First-principles data

1. InAs (F-43m) with Be on 3.7% of the In sites (6.6×10²⁰ cm⁻³), periodic array of neutral dopants, at the undoped r2SCAN+rVV10 lattice, no spin-orbit coupling: LAK on r2SCAN geometries (remark: the same calculation in HSE06 missed its lab check) computed bandgap shift upon doping, measured between the host-like band edges 0.023 eV
2. HF-induced splitting of Ti(OH)3-OTi(OH)3 (TiO2 model cluster) at its Ti–O bond with H3O⁺ as co-reactant under aqueous conditions, 3 further explicit waters, etchant at 1 mol/L, its parts already together, a path on which the metal first binds the new group: ωB97M-V/C-PCM//B3LYP-D4 (remark: this method missed its lab check; the change with temperature is unreliable; the metal has fewer neighbors than in many solids, so may react far more easily than its film; the metal may hold too few waters; ωB97M-V's barriers on metals are below measured ones; forms with a further bridge, which can be much lower, were left out) log10 of the Eyring rate constant per bond (s⁻¹) at 80 °C and 1 M preassociated etchant 4.3
3. pristine (100) surface of TiN, pinacolborane adsorbed, 1.16 nm² cell: rev-vdW-DF2//r2SCAN+rVV10 (remark: not checked against measurements) non-dissociative adsorption energy (negative if bound) -1.45 eV
4. bixbyite In2O3 (space group Ia-3), interstitial O, charge -1, spin 1/2, about C1 symmetry, nucleus: O with 4 In at 2.14 to 2.21 Å, 2.67 Å from the atom with the most spin: r2SCAN on HSE06 geometries (remark: this charge is never the stable one) eQV_zz/h at the ¹⁷O nucleus 1.34 MHz, Voronoi atomic spin population ρ 0.047 electrons